Si: the Si(001) surface with 6 O added, structure 84bd3a; PBEsol; ΔE vs. initial structure: -7.24 eV